| compound | symmetry | case | method | remark | conduction-band effective mass [m0] | measured |
|---|---|---|---|---|---|---|
| Cd5ZnSe5Te | P3, no. 143 | - | DFT-r2SCAN | - | 0.10 | - |
| Ga4C2SSe | I-4, no. 82 | on the lattice of Al4C2SSe | optB88-vdW | - | 0.30 | - |
| zinc-blende MgSe | F-43m | - | PBEsol+D3(BJ) | - | 0.19 | - |
| C6H16O4P2 | P-1, no. 2 | - | DFT (LDA) | - | 1.06 | - |
| Si2CN4 | Aea2, no. 41 | +0.5% uniaxial strain along [010] | DFT-r2SCAN | - | 0.98 | - |
| MgY2Te4 | R-3m, no. 166 | - | optB88-vdW | - | 0.39 | - |
| CsTlF2 | Amm2, no. 38 | - | TASK | doubtful | 0.59 | - |
| C22H24S2 | P-1, no. 2 | at 1.5 GPa | r²SCAN+D3(BJ) | doubtful | 4.53 | - |
| C6H6S6 | P2_1/c, no. 14 | +1.6% uniaxial strain along [010] | rVV10 | - | 1.53 | - |
| Mg6Te5Se | C2/m, no. 12 | +3.6% shear strain between [001] and [010] | DFT-r2SCAN | - | 0.25 | - |
| Na2TlInCl4 | Imma, no. 74 | on the lattice of Na2TlInBr4 | DFT-PBEsol | - | 0.63 | - |
| tin monoxide | Pmn2_1, no. 31 | -1.5% biaxial strain in the (100) plane, other dimensions held | rev-vdW-DF2 | - | 0.32 | - |
| ZnAc2O4 | I4/mmm, no. 139 | +1% biaxial strain in the (001) plane | DFT-r2SCAN | - | 0.50 | - |
| CaLi4P2 | R-3m, no. 166 | - | DFT-r2SCAN | - | 0.45 | - |
| C2H2N2O | Pnma, no. 62 | - | rVV10 | doubtful | 4.51 | - |
| C7H6N4O | P-1, no. 2 | - | DFT (LDA) | doubtful | 5.56 | - |
| Cs6GaBAs4 | C2 | - | DFT-r2SCAN | - | 0.37 | - |
| α-tungsten trioxide | P4/ncc, no. 130 | +0.75% uniaxial strain along [001] | DFT-r2SCAN | doubtful | 0.31 | unstrained WO3 (P21/c): electron mass 0.9 m_e (298 K, approximate value) |
| C16H22Br6F2P2Sn | P-1, no. 2 | - | rVV10 | - | 1.45 | - |
| Ge6H16O4P2 | P-1, no. 2 | - | vdW-DF-cx | doubtful | 0.79 | - |
| Cs2PbZn2S4 | C2/m, no. 12 | +1.6% biaxial strain in the (001) plane | DFT-PBEsol | - | 0.47 | - |
| Na8Ba2Bi3Sb | Pm, no. 6 | - | DFT-r2SCAN | - | 0.10 | - |
| LaY2In3Se6 | C2/c | - | DFT-PBEsol | doubtful | 0.68 | - |
| dibarium trisilicate | P2_1, no. 4 | -1.5% biaxial strain in the (001) plane | DFT-r2SCAN | - | 0.47 | - |